First-principles data

Ca₂CdNpO₆ in R3 | r2SCAN shifted to the HSE06 gap | n∞ 2.00 | high-frequency dielectric constant 4.00 | n(589 nm) 2.05 | birefringence in the long-wavelength limit 0.019 | Δn at 589 nm 0.019 | Abbe number 28
Rb₆ThF₁₂ in R-3 | r2SCAN | μ0M 0.053 T | spin polarization ratio at the Fermi level -100 %
Ti₄MoFe₃ in P4/mmm | r2SCAN | B0 197 GPa
C₄H₂₄B₂MgN₄ in P2₁2₁2 | r2SCAN+rVV10 | average N Bader charge -1.23 e | average H Bader charge -0.07 e | average Mg Bader charge 1.72 e | average B Bader charge 1.78 e | average C Bader charge 0.33 e
Ca₂N₂F in C2/c | r2SCAN | shear modulus 37.9 GPa | E-modulus 96.7 GPa | transverse contraction ratio 0.28 | ρ 2.86 g cm⁻³ | modulus of hydrostatic compression 70.8 GPa | universal anisotropy factor AU 0.30
KRuIrO6 in P312 | r2SCAN | net magnetic moment μ 0.00 μB/atom
Zr₃AuN in Pm-3m | r2SCAN | unscreened Drude ħω_p 3.83 eV | lowest bulk plasmon energy 3.56 eV | transparency bandwidth above the plasmon resonance 0.00 eV | solar-weighted absorptance of an optically thick sample 47 % | visible light transmittance of a 10 nm film 20 % | interband ε2 averaged over 800–2500 nm 21
PdAg₄Sn in C2/m | r2SCAN | stiffness matrix element C44 34.9 GPa | stiffness matrix element C55 25.5 GPa | stiffness matrix element C66 34.8 GPa | stiffness matrix element C15 15.9 GPa | stiffness matrix element C25 0.6 GPa | stiffness matrix element C35 -33.1 GPa
BaYPt₂Ga₂ in P-3m1 | r2SCAN | color coordinate L* 81 | CIE a* 0.00 | yellowness (b*) 17 | CIE 1976 a,b chroma 17
K₂TlAgF₆ in P2₁/c | r2SCAN | E_hull 24 meV atom⁻¹ | atomization energy per atom 3.48 eV per atom | ρ 4.88 g cm⁻³ | formation energy with SOC -2.271 eV per atom
YCoAs2 in P4/nmm | r2SCAN | average volume of yttrium atoms by Bader partitioning 14.9 Å^3 | average volume of cobalt atoms by Bader partitioning 12.4 Å^3 | average volume of arsenic atoms by Bader partitioning 22.7 Å^3
SrPbMn₂Cl₈ in I-4m2 | r2SCAN+U+rVV10 | E_hull 85 meV atom⁻¹ | ρ 3.21 g cm⁻³ | formation energy with SOC -1.766 eV per atom
SrAg₃Sb₂ in C2/m | r2SCAN+rVV10 | density of states at the Fermi level with spin-orbit coupling 0.24 per eV per atom
Rh₃PtSi₂ in Pmc2₁ | r2SCAN | atomic volume 13.5 A^3/atom
ErOsB₄ in Pbam | r2SCAN | unscreened Drude ħω_p 3.00 eV | lowest principal unscreened plasma frequency 2.70 eV | lowest bulk plasmon energy 21.94 eV | solar-weighted absorptance of an optically thick sample 55 % | visible light transmittance of a 10 nm film 34 % | hyperbolic window width 0.00 eV
lithium tetrabromoaluminate in P-42c | HSE06 | theoretical direct band gap 5.85 eV | theoretical Eg (with SOC) 5.58 eV
Ta₂Mo₉ in C2/m | r2SCAN | Re εr at 633 nm wavelength -1.4 | imaginary part of the dielectric function at 633 nm 30
Ra2CuHgO4 in P4/mmm | r2SCAN shifted to the HSE06 gap | theoretical energy difference ΔE (absorption onset minus band gap) 0.87 eV | threshold energy for direct absorption of 10 per micrometer 2.73 eV | α at 589 nm (direct transitions only) 0.00 per μm | ideal solar cell efficiency η (thickness L = 0.5 μm, direct absorption) 5.2 %
BaAg₂S₂ in I4₁/amd | r2SCAN+rVV10 | hole eff. mass (ab plane) 0.56 m_0 | hole effective mass along [001] 2.5 m_0
Rh₅IrPd₂ in I4/mmm | r2SCAN | worst-axis resistivity scaling figure of merit ρ0 × λ 6.46 ×10⁻¹⁶ Ω m²
Ca5MgN in Immm | r2SCAN+rVV10 | occupation n_2p per N atom 4.9 | EF-referenced center of mass of the occupied N 2p partial DOS -2.74 eV
C16H12Br2N2 in Cc | r2SCAN+rVV10 | closest H–N contact distance 1.01 Å | closest C–H contact distance 1.08 Å | closest C–N contact distance 1.32 Å | shortest C–C bond length 1.37 Å | closest C–Br contact distance 1.89 Å
CdSnSCl₂ in Cmcm | r2SCAN+rVV10 shifted to the HSE06 gap | threshold energy for direct absorption of 1 per micrometer 3.43 eV | theoretical energy difference ΔE (absorption onset minus band gap) 0.12 eV | threshold energy for direct absorption of 10 per micrometer 3.93 eV | α at 589 nm (direct transitions only) 0.00 per μm | ideal solar cell efficiency η (thickness L = 0.5 μm, direct absorption) 1.5 %
CoInTaS₃ in P2₁/m | r2SCAN | occupation n_3p per S atom 4.6 | EF-referenced center of mass of the occupied S 3p partial DOS -4.63 eV
RuPt₂ in Immm | r2SCAN | theoretical Eg (with SOC) 0.00 eV
kesterite CZTSe | r2SCAN | stiffness matrix element C16 0.2 GPa
CdGaAlTe₄ in I-4 | HSE06 | theoretical electronic band gap 1.99 eV
Ta₅Nb in Cmmm | r2SCAN | interband ε2 at 0.5 eV 13 | interband ε2 at 0.75 eV 6.1 | interband ε2 at 1 eV 6.3 | interband ε2 at 1.25 eV 7.5 | interband ε2 at 1.5 eV 7.5 | interband ε2 at 2 eV 6.5
Cs₂GaTiS₄ in Fddd | r2SCAN+rVV10 | effective mass of electrons 9.90 m_0
RbCeRuH₆ in F-43m | r2SCAN | atomic volume 12.4 A^3/atom
SrTaNbIr₂ in I-4m2 | r2SCAN | density of states at the Fermi energy 0.55 per eV per atom
Ba₃MgMo₂O₉ in C2 | r2SCAN+U | me* along b 0.71 m_0 | electron mass 20° off the [101] direction 4.4 m_0